Compound, Symmetry, Case, Method, Ionisation energy [eV]
TeSe2, C2, "sheet, 2 layers", HISS, 6.00
K2OsO2Cl4, I4/mmm, "(101) slab, t_film = 16.3 Å", PBEsol, 5.91